Computed values

orthorhombic Li4 O4 Pb1 in Cmcm, No. 63 by DFT (PBE) → formation enthalpy -1.60 eV/atom
Ba3Sb2Te6 in P-1 by r²SCAN+rVV10 → formation enthalpy -1.06 eV/atom
Cu4AsTe3 in Cmm2 by r2SCAN meta-GGA → formation enthalpy -0.01 eV/atom
tetragonal Be1 O5 Sm2 Sr1 in I4/mcm, No. 140 by r2SCAN meta-GGA → formation enthalpy -3.41 eV/atom
orthorhombic Ca1 Ni3 Sb3 Y2 in Imm2, No. 44 by DFT (PBE) → formation enthalpy -0.79 eV/atom
cubic Ca1 Li1 Sb1 in F-43m, No. 216 by r²SCAN+rVV10 → formation enthalpy -0.98 eV/atom
monoclinic Cs4 Cu2 O3 in Cc, No. 9 by r2SCAN meta-GGA → formation enthalpy -1.10 eV/atom
Y2SnSe5 in Amm2 by r²SCAN+rVV10 → formation enthalpy -1.39 eV/atom